Simulation summary

When a Ga atom (neighbours O at 1.85, 1.88 and 1.89 Å; nearest metal Ga at 3.04 Å; 1.84 Å from the defect) with the most spin in its sphere at an O vacancy holding one H (charge 0; as H on metal; the missing O was bonded to 2 Ga and 1 Zn; nearest metals Ga at 1.8 Å, Ga at 2.1 Å, Zn at 2.4 Å, Ga at 3.6 Å and Ga at 3.6 Å) in amorphous Ga-Zn oxide (Ga:Zn = 2:1) is calculated with LAK on r²SCAN geometries (remark: a learned potential made the glass; it may ionize in a larger cell; this form is never the stable one in HSE06), the net s spin on the atom (in its PAW sphere) is 0.193 electrons, the net p spin on the atom (in its PAW sphere) is 0.116 electrons and the net d spin on the atom (in its PAW sphere) is -0.001 electrons. When gaseous ZrI (name: zirconium monoiodide) is calculated with ωB97X-D3(BJ) (remark: a ground state's spin is unsure), the Zr-I distance is 2.683 Å. When the reaction cyclo[C(CH2CH3)CH2CH2CHCH]* → EtCpH* + H* on Ru/Si-terminated CsCl-type RuSi(110) (EtCpH: 1-ethylcyclopentadiene) is calculated with harmonic transition-state theory on rev-vdW-DF2 (remark: this method missed its lab check on barriers), the log10 of the forward rate constant in s⁻¹ (200 °C) is 6.2, the log10 of the forward rate constant in s⁻¹ (300 °C) is 7.4, the log10 of the forward rate constant in s⁻¹ (400 °C) is 8.3 and the log10 of the backward rate constant in s⁻¹ (300 °C, per site at unit coverages) is 5.9. We ran r²SCAN on r²SCAN+rVV10 geometries on a C atom (bonded to 2 H, C and Ga, and to Ni of the surface) of intact adsorbed GaEt3 on bare NiSi(010), in the setting Pnma, whose b is the shortest axis (coverage 0.89 per nm²) (remark: the thin slab distorts; the surface is metastable, as it has a lower form; partly dissociated, with a bond stretched by over 18%; at best metastable, as a reacted form is lower) and found that its Bader charge of C (ground state) is -0.31 e, its Bader charge of C (with the core hole, counting its charge) is -1.13 e and its adsorbate's gain of Bader electrons with the core hole (which overstates the charge transfer) is 0.61.